Calculated properties

Formula & Space group & System & Method & Remark & Result \\
\hline
bare RuAl(110) & - & surface Ru atom (bonded to 6 Al and 4 Ru, and to Cl and Al of the adsorbate; 0.1 Å above the adsorbate-free surface's top heavy atom; one of 2 alike) beside intact adsorbed AlMeCl2, coverage 1.00 per nm² & r2SCAN on r2SCAN+rVV10 geometries & at best metastable, as a reacted form is lower & atoms-in-molecules (AIM) charge on Ru in the ground state -1.76 e; Bader atomic charge q(Ru) in the core-hole final state, hole charge counted -1.53 e \\
Cu$_3$Au & No. 221 & slip by 1/2[110] on the (001) plane, d = 1.87 Å between the atomic planes on either side of the cut & r2SCAN & not checked against measurements & γ$_{usf}$ with in-plane atomic positions held fixed and relaxation along the plane normal 691 mJ/m²; u$_{max}$/u$_{slip}$ on the γ-line, with relaxation only perpendicular to the slip plane 0.5; τ$_{max}$ (relaxed only along the normal) 8.96 GPa; γ-surface energy at the full slip vector, atoms relaxed only perpendicular to the slip plane 34.5 mJ/m² \\
amorphous In-Ga-Zn oxide (In:Ga:Zn = 1:3:2) & - & O atom (bonded to 1 In and 2 Ga; 3.36 Å from the defect) at interstitial H (charge -1; as a hydroxyl; nearest metals Zn at 2.5 Å, In at 2.7 Å, Ga at 2.8 Å, In at 2.8 Å and In at 3.0 Å) & r2SCAN & such values missed their lab check; a learned potential made the glass; metals trap two of the electrons, and in HSE06 such forms are almost never as stable as charge +1; includes a lasting rearrangement of the glass & ¹⁷O QCC (C_Q) 4.47 MHz; quadrupolar asymmetry 0.27 \\
tantalum nitride & No. 187 & Al$_{i}$ center & r2SCAN & not checked against measurements & heat of solution of Al from bulk aluminum 9.62 eV \\
adsorbate-free Cu (111) facet & - & Br atom (bonded to Hf, and to 2 Cu of the surface; one of 2 alike) of intact adsorbed HfBr4, adsorbate coverage of 1.14 per nm² & r2SCAN ΔSCF on r2SCAN+rVV10 geometries & not checked against measurements & Br 3d5/2 core-level shift (CLS) from Br bound to Hf in gas-phase HfBr$_4$ after conversion to the vacuum scale by adding the adsorbate-free surface's work function -2.29 eV; initial-state term of ΔE$_B$(Br 3d5/2) relative to Br attached to Hf in HfBr$_4$ gas, after adding the work function Φ of the adsorbate-free surface 0.18 eV; Br 3d5/2 BE shift due to final-state effects, referenced to Br bound to Hf in HfBr$_4$ vapor (WF of the adsorbate-free surface added to the BE) -2.47 eV \\
thermal ALD of Al3Sc on Al/Sc-terminated Al3Sc(111) from Sc(N(CH3)2)3, then Al(CH3)3, then H2 & - & doses: 10 Pa for 2 s then 100 Pa for 10 s then 100 Pa for 10 s, with 5 s purges & a mean-field microkinetic model on RPBE//rev-vdW-DF2 (worse than guessing on published processes) & this model missed its lab check; growth from the precursor alone may be false; the model has no sink for the precursor's carbon, so any that stays limits growth; saturation is unsure, as dense layers rebuild the surface; no growth of Al3Sc, with solid C favoured; that may be false, as this functional puts deposition too far uphill; the co-reactant alone keeps depositing its own metal; the precursor alone deposits more if its residues can form a compound & net growth per cycle of aluminum at a deposition temperature of 300 °C 0.00 atoms/nm²; net growth per cycle of scandium at a deposition temperature of 300 °C 0.00 atoms/nm² \\
Al2O3 & - & recoiling Al atom, corundum structure, bonded to 6 O, 190-atom cell at 0 K, kicked about 3° off [11-20], 29° from pointing at a bonded neighbour, on a line that passes 0.2 Å from the Al atom 4.8 Å ahead, one trajectory after a recoil of 42.8 eV & r2SCAN molecular dynamics & - & PKA kinetic energy at t = 37.33 fs 1.06 eV; PKA kinetic energy at t = 54.61 fs 0.52 eV; PKA kinetic energy at t = 80.36 fs 0.48 eV; PKA kinetic energy at t = 122.11 fs 0.14 eV; PKA kinetic energy at t = 181.28 fs 0.10 eV; PKA kinetic energy at t = 270.17 fs 0.07 eV \\
Si(100)(2×1)-H (one H atop each dimer atom) with 3.4 F per nm² substituted for H & - & reaction H(surface) + 1/2 F2(g) → F(surface) + 1/2 H2(g), 1.18 nm² supercell & r2SCAN+rVV10 & this method missed its lab check on metals & avg. reaction energy, zero to current coverage -3.82 eV \\